- AuTe2Cl in Cmcm: HSE06 + spin-orbit coupling undoped Seebeck coefficient with scattering by density of states (300 K) 74 μV/K, undoped Seebeck coefficient with scattering by density of states (600 K) 78 μV/K, undoped Seebeck coefficient with scattering by density of states (900 K) 71 μV/K
- ordered CuGa0.5Al0.5Te2 in I-42m, #121, electrons in the conduction band: HSE06 + spin-orbit coupling Seebeck coefficient at 900 K (doping 1e+18 per cm³) -507 μV/K, Seebeck coefficient at 900 K (doping 1e+19 per cm³) -332 μV/K, Seebeck coefficient at 900 K (doping 1e+20 per cm³) -159 μV/K
- Ag2S3 in Fdd2, #43, hole carriers: HSE06 + spin-orbit coupling Seebeck coefficient at 900 K (doping 1e+18 per cm³) 581 μV/K, Seebeck coefficient at 900 K (doping 1e+19 per cm³) 384 μV/K, Seebeck coefficient at 900 K (doping 1e+20 per cm³) 196 μV/K, Seebeck coefficient at 900 K (doping 1e+21 per cm³) 60 μV/K
- TlGaTe2 (thallium gallium telluride) in I4/mcm, #140: r2SCAN+rVV10 computed least direct gap 0.75 eV, computed band gap with spin-orbit coupling 0.55 eV [observed: band gap 1.2 eV (indirect)]
- Rb2Pd3S4 in Fmmm, #69, hole carriers: r2SCAN + spin-orbit coupling (remark: The undoped crystal's own electrons and holes change the coefficient by 10 μV/K or more up to 10¹⁸ per cm³ at 900 K, and the second set's often at heavier doping and lower temperature too. Those values hang on the gap, and on giving electrons and holes the same relaxation time. r2SCAN usually makes a gap too narrow. HSE06 gives these bands a gap of 2.20 eV) Seebeck coefficient at 600 K (doping 1e+18 per cm³) 763 μV/K, Seebeck coefficient at 600 K (doping 1e+19 per cm³) 565 μV/K, Seebeck coefficient at 600 K (doping 1e+20 per cm³) 369 μV/K, Seebeck coefficient at 600 K (doping 1e+21 per cm³) 183 μV/K
- Ba2Si3O8 (dibarium trisilicate) in P21, #4: r2SCAN elastic constant (C11) 97.7 GPa, elastic constant (C12) 36.9 GPa, elastic constant (C13) 53.6 GPa, elastic constant (C22) 106 GPa, elastic constant (C23) 32.2 GPa, elastic constant (C33) 117 GPa
- defect chalcopyrite zinc indium selenide: r2SCAN (remark: signs depend on the cell's orientation) second-harmonic coefficient (d14) -39.5 pm/V, second-harmonic coefficient (d31) -0.21 pm/V
- Mn(SCN)2 (manganese thiocyanate) in C2/m, #12: r2SCAN+rVV10 vibrational free energy (50 K) 87 meV/atom, vibrational free energy (100 K) 84 meV/atom, vibrational free energy (200 K) 71 meV/atom, vibrational free energy (298 K) 50 meV/atom, vibrational free energy (600 K) -49 meV/atom, vibrational free energy (1000 K) -233 meV/atom
- ordered AgBSe1.5S0.5 in C2, #5, electrons in the conduction band: r2SCAN + spin-orbit coupling highest power factor over relaxation time (300 K) 9.5 ×10¹⁰ W/(m K² s), highest power factor over relaxation time (600 K) 31 ×10¹⁰ W/(m K² s), highest power factor over relaxation time (900 K) 53 ×10¹⁰ W/(m K² s)
- Cu2O in Pn-3m, electrons: r2SCAN + spin-orbit coupling (remark: The undoped crystal's own electrons and holes change the coefficient by 10 μV/K or more up to 10¹⁹ per cm³ at 900 K, and the second set's often at heavier doping and lower temperature too. Those values hang on the gap, and on giving electrons and holes the same relaxation time. r2SCAN usually makes a gap too narrow. HSE06 gives these bands a gap of 1.92 eV) Seebeck coefficient at 300 K (doping 1e+18 per cm³) -486 μV/K, Seebeck coefficient at 300 K (doping 1e+19 per cm³) -290 μV/K, Seebeck coefficient at 300 K (doping 1e+20 per cm³) -118 μV/K, Seebeck coefficient at 300 K (doping 1e+21 per cm³) -29 μV/K
- Sm2SnS5 in Pbam, #55: r2SCAN isochoric specific heat at 298 K 0.317 J/(g K)
- Pb6LaO7Cl in C2/m, #12: r2SCAN and r2SCAN+rVV10 static permittivity 18.7
- NaSbF6 (sodium hexafluoroantimonate(V)) in Fm-3m, #225, electrons in the conduction band: r2SCAN + spin-orbit coupling Seebeck coefficient at 600 K (doping 1e+18 per cm³) -568 μV/K, Seebeck coefficient at 600 K (doping 1e+19 per cm³) -371 μV/K, Seebeck coefficient at 600 K (doping 1e+20 per cm³) -184 μV/K, Seebeck coefficient at 600 K (doping 1e+21 per cm³) -54 μV/K
- Ti3VC4 in Cmmm: r2SCAN thermal pressure at 300 K (a) 5.4 MPa/K, thermal pressure at 300 K (b) 5.8 MPa/K, thermal pressure at 300 K (c) 5.3 MPa/K
- ZnTeO4 in Pnc2, #30: r2SCAN (remark: signs depend on the cell's orientation) Pockels coefficient (r51) -1.52 pm/V, Pockels coefficient (r42) -1.45 pm/V, Pockels coefficient (r13) -1.28 pm/V, Pockels coefficient (r23) -0.96 pm/V, Pockels coefficient (r33) -0.46 pm/V
- Th2O(PO4)2 in Cmce: r2SCAN strongest infrared line 918 cm-1, strongest infrared line's intensity 2562 km/mol, total infrared intensity 14398 km/mol, highest polar longitudinal frequency 1223 cm-1
- AgNiRuF6 in P-31c: r2SCAN+U (remark: without LO-TO splitting) top optical phonon 531 cm⁻¹
- Sc3PbB in Pm-3m, #221: r2SCAN + spin-orbit coupling (remark: The undoped crystal's own electrons and holes change the coefficient by 10 μV/K or more up to 10²¹ per cm³ at 300 K, up to 10²¹ at 600 K and up to 10²¹ at 900 K, and the second set's often at heavier doping and lower temperature too. Those values hang on the overlap, and on giving electrons and holes the same relaxation time. r2SCAN can close a real gap. HSE06 gives these bands no gap) undoped conductivity over relaxation time (300 K) 35 ×10¹⁸ per Ω m s, undoped conductivity over relaxation time (600 K) 41 ×10¹⁸ per Ω m s, undoped conductivity over relaxation time (900 K) 49 ×10¹⁸ per Ω m s
- In2GeTe in I-42d, #122, hole carriers: r2SCAN + spin-orbit coupling (remark: The undoped crystal's own electrons and holes change the coefficient by 10 μV/K or more up to 10¹⁸ per cm³ at 300 K, up to 10¹⁹ at 600 K and up to 10¹⁹ at 900 K, and the second set's often at heavier doping and lower temperature too. Those values, of which some even have their sign reversed, hang on the gap, and on giving electrons and holes the same relaxation time. r2SCAN usually makes a gap too narrow. HSE06 gives these bands a gap of 0.36 eV) Seebeck coefficient at 300 K (doping 1e+18 per cm³) 317 μV/K, Seebeck coefficient at 300 K (doping 1e+19 per cm³) 225 μV/K, Seebeck coefficient at 300 K (doping 1e+20 per cm³) 102 μV/K, Seebeck coefficient at 300 K (doping 1e+21 per cm³) 37 μV/K
- BaDy2PdO5 in P4/mbm, #127: r2SCAN mean on site force constant (Ba) 95 N/m, mean on site force constant (Dy) 220 N/m, mean on site force constant (Pd) 404 N/m, mean on site force constant (O) 171 N/m
- CaIrO3 (calcium iridate) in Pnma, #62: r2SCAN vibrational free energy (50 K) 62 meV/atom, vibrational free energy (100 K) 61 meV/atom, vibrational free energy (200 K) 52 meV/atom, vibrational free energy (298 K) 35 meV/atom, vibrational free energy (600 K) -53 meV/atom, vibrational free energy (1000 K) -225 meV/atom
- ZnIn2Se2S2 in C2, #5: HSE06 electronic permittivity 5.94, refractive index 2.44, birefringence 0.039, reflectance below the gap 0.175, electronic polarisability 26.2 Å³ per formula unit
- AgBiO2 in P21/m, #11: HSE06 electronic permittivity 5.68, refractive index 2.38, birefringence 0.188, reflectance below the gap 0.167, electronic polarisability 9.75 Å³ per formula unit
- Ca2YW2O8(AsO4) in I41/a: r2SCAN highest phonon frequency 938 cm-1, mean phonon frequency 387 cm-1, Debye temperature of the mean phonon frequency 743 K, widest phonon gap 203 cm-1, zero point energy 72.1 meV/atom, isochoric specific heat at 298 K 0.412 J/(g K)